Calculated properties

With DFT (r2SCAN), we obtain for SrAuAs in P6₃/mmc an energy of formation of -1.06 eV per atom.

With r2SCAN+rVV10, we obtain for huanghoite-(Ce) (BaCe(CO₃)₂F) an energy of formation of -2.74 eV per atom.

With DFT (r2SCAN), we obtain for LaNi₂P₂ in I4/mmm (NSP calculation) an energy of formation of -1.06 eV per atom.

With hybrid DFT (HSE06), we obtain for ZnAlAsSe in I2₁2₁2₁ an energy of formation of -0.71 eV per atom.

With hybrid DFT (HSE06), we obtain for NdBiAl₂O₆ in R3 an energy of formation of -2.73 eV per atom.

With DFT (r2SCAN), we obtain for ZnHf₄N₃ in P6₃/mmc an energy of formation of -1.47 eV per atom.

Calculations on Al4GeS4 in F-43m with DFT (r2SCAN) yield an energy of formation of -0.89 eV per atom.

With r2SCANh, we obtain for Li15AgTa16O48 in P-1 an energy of formation of -2.81 eV per atom.

With DFT (r2SCAN), we obtain for Mn₃Os₁₃ in Amm2 an energy of formation of 0.10 eV per atom.

Calculations on YNiGa₄ in Cmcm with DFT (r2SCAN) yield an energy of formation of -0.56 eV per atom.

With r2SCAN+U, we obtain for Li₃Ni₄SbO₈ in P-1 an energy of formation of -1.65 eV per atom.

With DFT (r2SCAN), we obtain for Mn₂₄Co₈Si₃₂C in R3 (NSP calculation) an energy of formation of -0.23 eV per atom.